Task: estimate the GGA-PBEsol result for Pt2B [P4/mmm].
Answer: density of states within about 0.4 eV of the Fermi level 0.284 states/eV per atom, shear modulus (Hill average) 87.16 GPa, Young's modulus (Hill average) 237.0 GPa, highest zone-centre vibration of the computed cell 299.4 cm⁻¹ and Poisson's ratio (Hill average) 0.360

Q: What does MVS give for CeAuGe [P63mc]?
A: The density of states within about 0.4 eV of the Fermi level is 0.736 states/eV per atom and the spin polarisation near the Fermi level is 70.97 %.

Task: estimate the r²SCAN result for PdPtGe [P63mc].
Answer: density of states within about 0.4 eV of the Fermi level 0.316 states/eV per atom

Task: estimate the GGA-PBEsol result for Mn2FeAl [P4/mmm].
Answer: density of states within about 0.4 eV of the Fermi level 0.925 states/eV per atom, spin polarisation near the Fermi level 9.77 %, shear modulus (Hill average) 99.48 GPa, Young's modulus (Hill average) 253.8 GPa, elastic constant C11 358.9 GPa and elastic constant C12 62.44 GPa

Q: What does HSE give for LuScMn2Ru2Ge4 [C222]?
A: The density of states within about 0.4 eV of the Fermi level is 0.315 states/eV per atom, the spin polarisation near the Fermi level is -0.32 % and the largest spin moment on one atom is 3.788 μB.

Task: estimate the GGA-PBEsol result for TaV5 [P-3m1].
Answer: density of states within about 0.4 eV of the Fermi level 1.574 states/eV per atom

Q: What does HSE give for HfZrW2Si2 [Fmm2]?
A: The density of states within about 0.4 eV of the Fermi level is 0.520 states/eV per atom.

Q: What does GGA-PBEsol give for CuAl [Pm-3m]?
A: The density of states within about 0.4 eV of the Fermi level is 0.324 states/eV per atom.